First-principles data

- O vacancy with 2 N in place of 2 O beside it near the interface of monoclinic HfO2(001) on amorphous SiO2, at a depth of 0.2 Å in monoclinic HfO2 from interface 1: r2SCAN meta-GGA (remark: one site in one model; a metastable level in HSE06; involves a charge at which two N have bonded as N2 or its anion; the defect moves or rebonds away from this site; its depth differs with its charge; the same calculation in HSE06 missed its lab check) CTL (+6/+5) relative to the m-HfO2 VBM 1.52 eV